Computed values

r²SCAN+rVV10 gives C$_{4}$H$_{5}$NO$_{3}$ in P2$_{1}$2$_{1}$2$_{1}$ (under an applied pressure of 1 GPa) (remark: doubtful) a hole conductivity effective mass (directional harmonic mean) of 5.394 m0. TASK predicts that Al4GaNP4 in Imm2 (+2% uniaxial strain along [001]) has a hole conductivity effective mass (directional harmonic mean) of 0.428 m0. AM05 gives tetragonal SnTiO$_{3}$ a hole conductivity effective mass (directional harmonic mean) of 0.469 m0, a shear modulus (VRH average) of 38.36 GPa, a Young's modulus (Voigt–Reuss–Hill average) of 97.35 GPa, an elastic stiffness constant C$_{11}$ of 188.6 GPa and an elastic stiffness constant C$_{12}$ of 84.09 GPa. r²SCAN gives MgPb3TeS2Se in P1 (at 0.5 GPa) a hole conductivity effective mass (directional harmonic mean) of 0.284 m0. In experiments on unstrained CdS (wurtzite, zincblende), the hole mass is 0.8 m_e (300 K). r²SCAN+rVV10 gives CdS in P3m1 (at the lattice parameters of HgS) a hole conductivity effective mass (directional harmonic mean) of 0.365 m0. rev-vdW-DF2 gives W$_{3}$Se$_{3}$S$_{2}$Te in Cm (+4.5% shear deformation between [100] and [010]) a hole conductivity effective mass (directional harmonic mean) of 0.873 m0, a median photon energy hν for optical transitions of 3.838 eV, an elastic strain energy of 9.983 meV atom⁻¹ and a shearing stress of 3.452 GPa. LDA predicts that C$_{6}$H$_{10}$F$_{6}$N$_{2}$Si in P2/c has a hole conductivity effective mass (directional harmonic mean) of 4.297 m0. r²SCAN+rVV10 predicts that Na2Ge2Se5 in P21/c (remark: doubtful) has a hole conductivity effective mass (directional harmonic mean) of 2.470 m0. vdW-DF-cx predicts that ordered SrCd$_{0.5}$Zn$_{0.5}$OTe in P3m1 has a hole conductivity effective mass (directional harmonic mean) of 0.329 m0. PBEsol predicts that dolomite CaMgC$_{2}$O$_{6}$ in R$\bar{3}$ (uniaxially strained by +0.8% along [11$\bar{2}$0]) (remark: doubtful: two programs disagree under PBEsol) has a hole conductivity effective mass (directional harmonic mean) of 3.900 m0. WC predicts that B$_{2}$PAs in R3m has a hole conductivity effective mass (directional harmonic mean) of 0.254 m0. r²SCAN+rVV10 predicts that Pb$_{3}$O$_{4}$ in Pbam (under biaxial strain of +1% in the (001) plane, other dimensions fixed) has a hole conductivity effective mass (directional harmonic mean) of 0.489 m0, an elastic strain energy of 1.115 meV atom⁻¹ and a mean in-plane stress σ$_{∥}$ (positive = tensile) of 1.021 GPa. PBEsol+D3(BJ) gives I$_{2}$Br in C2 (uniaxially strained by +1% along [100]) (remark: doubtful) a hole conductivity effective mass (directional harmonic mean) of 0.974 m0. BEEF-vdW predicts that NaBe4As3 in P4/mmm (remark: doubtful: the gap is so narrow that the bands may be inverted) has a hole conductivity effective mass (directional harmonic mean) of 0.292 m0. LDA predicts that K$_{3}$AsP$_{2}$ in C2/c (uniaxially strained by -0.8% along [100]) (remark: doubtful) has a hole conductivity effective mass (directional harmonic mean) of 2.248 m0. HSE06 gives YSO in P1 a hole conductivity effective mass (directional harmonic mean) of 1.633 m0.